DFT results

Task: estimate the GW (G0W0 from LDA) result for B1 LiCl.
Answer: computed band gap E$_g$ 9.26 eV
Measurements on LiCl (Fm-3m) find a band gap of 9.5 eV (rock-salt, approximate).

Task: estimate the DFT (PBEsol) result for ordered Sn$_{0.5}$Si$_{0.5}$O$_2$ (I-4, #82) (remark: doubtful).
Answer: harmonic mean of the directional hole effective masses 4.487 m0

Task: estimate the DFT (PBEsol) result for CdBeSSe (R3m, #160).
Answer: Debye temperature (elastic) 293.9 K

Task: estimate the TASK result for double perovskite Cs$_2$NaYCl$_6$.
Answer: computed band gap E$_g$ 6.72 eV

Task: estimate the LAK result for Na2O (Fm-3m) (-2% uniaxial strain along [001]).
Answer: average electron effective mass 0.37 m0

Q: What does revPBE give for cubic Laves phase HfZn$_2$ (ε$_{biax}$ = +1.6% in the (001) plane, all other strains zero)?
A: The average DOS within approximately ±0.2 eV of the Fermi level is 1.155 states/eV per atom, the E$_{strain}$ is 6.476 meV per atom and the mean in-plane normal stress in the tension-positive convention is 3.651 GPa.

Task: estimate the WC result for Ti$_2$VCN$_2$ (P3m1, #156).
Answer: average DOS within approximately ±0.2 eV of the Fermi level 0.437 states/eV per atom

Q: What does Stillinger-Weber (force field) give for wurtzite ZnS (P63mc) (-1% biaxial strain in the (11-20) plane)?
A: The E$_{strain}$ is 1.313 meV per atom and the mean in-plane normal stress in the tension-positive convention is -1.077 GPa.